At the r2SCAN level, Na2AuCoO4 (space group Cm) (+1.5% biaxial strain in the (100) plane) shows a highest zone-centre vibration of the computed cell of 668.3 cm⁻¹, a largest spin moment on one atom of 1.627 μB, an energy relative to the unstrained cell of 1.989 meV/atom and a mean in-plane stress, positive in tension of 1.488 GPa.

According to PBEsol, Sc2S2Se (space group Immm) (+2% uniaxial strain along [001]) has a calculated band gap of 1.0 eV.

According to r2SCAN+SOC, YBC (space group P-6m2) has a density of states within about 0.4 eV of the Fermi level of 0.127 states/eV per atom.

According to Stillinger-Weber (force field), ordered Cd0.25Hg0.5Zn0.25S0.75Se0.25 (space group Pm) has a shear modulus (Hill average) of 28.58 GPa, a Young's modulus (Hill average) of 75.02 GPa, a highest zone-centre vibration of the computed cell of 415.2 cm⁻¹, an energy of mixing from Cd3ZnS3Se and Hg3ZnS3Se in the Pm structure of -0.791 meV/atom, a Poisson's ratio (Hill average) of 0.312 and a longitudinal speed of sound in a polycrystal of 4.039 km/s.

According to optB88-vdW, Hf3S4Se2 (space group Cm) (remark: doubtful: it includes the strain energy of another functional's geometry) has an energy of formation of -1.7 eV per atom.

At the revTPSS level, Hf3Si2 (space group P4/mbm) (+1% biaxial strain in the (001) plane, other dimensions held) shows a density of states within about 0.2 eV of the Fermi level of 0.720 states/eV per atom.

According to PBEsol, InAu2Sb (space group Pmmm) (remark: doubtful) has a density of states within about 0.2 eV of the Fermi level of 0.386 states/eV per atom.

At the LDA level, MgCoO2 (space group P4/mmm) (remark: not the ground state; doubtful; without LO-TO splitting) shows a top optical phonon of 523 cm⁻¹.